Computed values

| Crystal | Symmetry | System | Theory | Result |
|---|---|---|---|---|
| PoSe3 | Im-3m | +0.75% equibiaxial strain in (001) | MS0 | mean density of states in a window of roughly ±0.2 eV centred on E_F 0.563 states/eV per atom; Fermi velocity averaged over the Fermi surface 12.82 10⁵ m/s; strain energy 0.646 meV per atom; mean biaxial stress (tension positive) 0.897 GPa |
| Ti2MoNi | Fm-3m | - | PBEsol | mean density of states in a window of roughly ±0.2 eV centred on E_F 0.523 states/eV per atom; Fermi velocity averaged over the Fermi surface 3.392 10⁵ m/s |
| AuSnBi | C2 | - | HSE06 | mean density of states in a window of roughly ±0.2 eV centred on E_F 0.384 states/eV per atom |
| Sc2NbB6 | P6/mmm | strained +5.4% in shear between [11-20] and [1-100] | r²SCAN | mean density of states in a window of roughly ±0.2 eV centred on E_F 0.177 states/eV per atom; strain energy 23.32 meV per atom; shear stress τ 14.40 GPa |